Calculated properties

compound & space group & system & theory & lattice constant a [Å] & density [g/cm³] & mean distance to the nearest neighbour [Å] & mean distance from the Si site to its 12 nearest neighbours [Å] \\
\hline
PbTi$_2$SiO$_6$ & #225 & at 8 gigapascals & DFT (r2SCAN) & 7.695 & 6.225 & 2.083 & 2.721 \\